First-principles data

r2SCAN+rVV10 gives an O atom (in a molecule with no bond to the surface; bonded to C and Si) of intact adsorbed Si(nPr)(OMe)3 on a-SiO2 functionalized with OH at 4.1 groups/nm² (coverage 0.69 per nm²) (remark: one small patch, and a learned potential made the glass; the surface is metastable, as it has a lower form) an internuclear distance of the oxygen-carbon bond of 1.43 Å, an internuclear distance of the oxygen-silicon bond of 1.63 Å and a height relative to the topmost heavy atom of the surface before adsorption of 2.0 Å.